Simulation summary

HgZn3S4 (space group I-42m) by r2SCAN meta-GGA → optical dielectric constant 6.12, lowest optical phonon frequency at Γ 55 1/cm, wavenumber of the highest vibrational mode at the Brillouin zone center with TO–LO splitting 343 1/cm